Calculated properties

formula  functional  remark  electron barrier [eV]  hole barrier [eV]
MoSi2 on Si(110), with segregated Al  r2SCAN with HSE06 band edges  this method failed its lab check  0.53  0.59
Si(110) with a CoSi overlayer, with interfacial In  r2SCAN with HSE06 band edges  this method failed its lab check  0.61  0.51